Within optB88-vdW//rev-vdW-DF2, HF* on F-precovered Ru(0001), 9.8 F nm⁻² (cell cross-section 1.02 nm^2) (remark: the same calculation in rev-vdW-DF2 missed its lab check on clean surfaces; an adsorbed state may be short-lived; it binds differently on the clean surface) is found to have a change in adsorption energy from the clean surface (positive if weaker) of -0.53 eV. Within rev-vdW-DF2, Al(CH3CH(CH2)CH3)3 adsorbed on Al-terminated RuAl(100) precovered with 14.9 Al per nm² (cell cross-section 1.61 nm^2) (remark: this method missed its lab check on clean surfaces; an adsorbed state may be short-lived; the layer is metastable; it binds differently on the clean surface) is found to have a change in adsorption energy from the clean surface (positive if weaker) of 0.35 eV. Within rev-vdW-DF2, SiH₄/C54-TiSi₂(111) (Si termination, CH₃CH(CH₃)O precoverage 4.4 nm⁻²) (cell cross-section 1.36 nm^2) (remark: this method missed its lab check on clean surfaces; the surface itself rearranges; the layer rearranges into a lower form than its reference; an adsorbed state may be short-lived; it may split as it lands; a pose with a barely broken bond is lower; the search may have missed a lower arrangement of the layer) is found to have a change in adsorption energy from the clean surface (positive if weaker) of 0.04 eV. MoO₂Br₂ adsorbed on Mo(110) already carrying 7.1 NH adsorbates per square nanometre (cell cross-section 1.12 nm^2) was studied in RPBE//rev-vdW-DF2 (remark: the same calculation in rev-vdW-DF2 missed its lab check on clean surfaces; the layer rearranges into a higher form than its reference, and a lower one may exist; it may split as it lands; the layer has a lower arrangement that the search missed; the search may have missed a lower arrangement of the layer), where its change in adsorption energy from the clean surface (positive if weaker) equals 0.73 eV. Within r2SCAN+rVV10//rev-vdW-DF2, BH3 adsorbed on Rh(111) precovered with 1.9 acac per nm² (1.57 nm² cell, acac: acetylacetonate) (remark: the same calculation in rev-vdW-DF2 missed its lab check on clean surfaces; the slab's lower magnetic state isn't used; the clean surface's cell may differ in width) is found to have a change in adsorption energy from the clean surface (positive if weaker) of 0.20 eV. Within RPBE//rev-vdW-DF2, SiH3 adsorbed on Ni-terminated δ-Ni2Si(100) (axes b < a < c) precovered with 1.9 (EtCp) per nm² (cell cross-section 1.57 nm^2) (remark: the same calculation in rev-vdW-DF2 missed its lab check on clean surfaces; the clean surface's cell may differ in width) is found to have a change in adsorption energy from the clean surface (positive if weaker) of 1.11 eV. Within r2SCAN+rVV10//rev-vdW-DF2, NH₂ adsorbed on the MeCp-precovered Ir(111) surface (1.9 MeCp/nm²) (cell cross-section 1.61 nm^2) (remark: the same calculation in rev-vdW-DF2 missed its lab check on clean surfaces; the clean surface's cell may differ in width) is found to have a change in adsorption energy from the clean surface (positive if weaker) of 0.32 eV. Within r2SCAN+rVV10//rev-vdW-DF2, Al(CH3)2Cl adsorbed on Al-terminated γ-TiAl(110) precovered with 8.8 Cl per nm² (cell cross-section 1.37 nm^2) (remark: the same calculation in rev-vdW-DF2 missed its lab check on clean surfaces; the surface itself rearranges; the layer rearranges into a lower form than its reference; an adsorbed state may be short-lived; the search may have missed a lower arrangement of the layer; may include a further rebuilding of the surface; the layer is metastable; the slab's lower magnetic state isn't used; it binds differently on the clean surface) is found to have a change in adsorption energy from the clean surface (positive if weaker) of 1.10 eV. Within r2SCAN+rVV10//rev-vdW-DF2, SiH₄ adsorbed on the O-precovered (12.1 nm⁻²), Si-terminated (112) surface of tetragonal MoSi₂ (cell cross-section 1.24 nm^2) (remark: the same calculation in rev-vdW-DF2 missed its lab check on clean surfaces; the surface itself rearranges; the layer has a lower arrangement that the search missed; may include a further rebuilding of the surface; it binds differently on the clean surface) is found to have a change in adsorption energy from the clean surface (positive if weaker) of -0.21 eV. Cu(acac)2 adsorbed on Al-terminated θ-CuAl2(001) precovered with 5.5 C2H5 per nm² (1.83 nm² cell, acac: acetylacetonate) was studied in optB88-vdW//rev-vdW-DF2 (remark: the same calculation in rev-vdW-DF2 missed its lab check on clean surfaces; the surface itself rearranges; it may split as it lands; a bond is so stretched that an adsorbate may be little more than its pieces; it binds differently on the clean surface), where its change in adsorption energy from the clean surface (positive if weaker) equals 3.55 eV. SiHI2 adsorbed on Ni/Si-terminated NiSi(111) precovered with 2.6 Si per nm² (1.16 nm² cell) was studied in r2SCAN+rVV10//rev-vdW-DF2 (remark: the same calculation in rev-vdW-DF2 missed its lab check on clean surfaces; an adsorbed state may be short-lived), where its change in adsorption energy from the clean surface (positive if weaker) equals 0.49 eV. Within RPBE//rev-vdW-DF2, AlH3(N(CH3)3) adsorbed on Al-terminated Al3Ta(110) precovered with 3.6 N(CH3)2 per nm² (cell cross-section 1.4 nm^2) (remark: the same calculation in rev-vdW-DF2 missed its lab check on clean surfaces; an adsorbed state may be short-lived; it binds differently on the clean surface) is found to have a change in adsorption energy from the clean surface (positive if weaker) of 1.09 eV. Within rev-vdW-DF2, Al(CH3)3 adsorbed on Al/Ni-terminated NiAl(110) precovered with 0.6 iPr-amd per nm² (1.64 nm² cell, iPr-amd: N,N'-diisopropylacetamidinate) (remark: this method missed its lab check on clean surfaces; the clean surface's cell may differ in width) is found to have a change in adsorption energy from the clean surface (positive if weaker) of -0.06 eV. Within RPBE//rev-vdW-DF2, Ir(CH2CHCH2)3 adsorbed on Al/Ir-terminated IrAl(110) precovered with 2.8 CH2CHCH2 per nm² (1.79 nm² cell) (remark: the same calculation in rev-vdW-DF2 missed its lab check on clean surfaces; it binds differently on the clean surface) is found to have a change in adsorption energy from the clean surface (positive if weaker) of -0.02 eV. Within rev-vdW-DF2, C2 adsorbed on the Al/Sc-terminated (111) surface of Al₃Sc precovered with Al at 13.8 nm⁻² (cell cross-section 1.16 nm^2) (remark: this method missed its lab check on clean surfaces; the surface itself rearranges) is found to have a change in adsorption energy from the clean surface (positive if weaker) of 0.42 eV. Within RPBE//rev-vdW-DF2, SiCl2SiCl3 adsorbed on Si-terminated CoSi2(111) precovered with 2.0 Co(Cp) per nm² (cell cross-section 1.49 nm^2) (remark: the same calculation in rev-vdW-DF2 missed its lab check on clean surfaces; the clean surface's cell may differ in width) is found to have a change in adsorption energy from the clean surface (positive if weaker) of 0.43 eV. Cl adsorbed on the Co/Si-terminated CoSi(100) surface with 16.6 preadsorbed Si atoms per nm² (cell cross-section 1.56 nm^2) was studied in optB88-vdW//rev-vdW-DF2 (remark: the same calculation in rev-vdW-DF2 missed its lab check on clean surfaces; the surface itself rearranges; the layer rearranges into a lower form than its reference; the clean surface's cell may differ in width), where its change in adsorption energy from the clean surface (positive if weaker) equals -1.24 eV.